Calculated properties

Formula & Symmetry & System & Theory & Remark & Result \\
\hline
ordered Zr$_{0.25}$Ti$_{0.75}$O$_{2}$ & #1 & - & PBEsol & - & CBM effective mass 2.28 m0 \\
LiZr$_{4}$N$_{4}$Cl$_{4}$ & #166 & (0001) plane strained biaxially by -0.75% & PBE+D3(BJ) & doubtful & density of electronic states g(E) within roughly 0.4 eV on either side of the Fermi level 0.158 states/eV per atom \\
Mn$_{2}$PCl & #156 & FM & PBEsol & - & average volume per atom 16 Å^3/atom \\
HfTlAlAs$_{2}$ & #115 & - & PBEsol & - & density of electronic states g(E) within roughly 0.2 eV on either side of the Fermi level 0.683 states/eV per atom \\